Calculated properties

crystal	space group	theory	electric field gradient V_zz at the Br site [10²¹ V/m²]	EFG asymmetry parameter η at Br	nuclear quadrupole resonance frequency of ⁷⁹Br [MHz]	C_Q(⁷⁹Br) [MHz]
tetragonal KAuBr₄	I4/mcm	r2SCAN+rVV10	60.68	0.18	227.7	452.9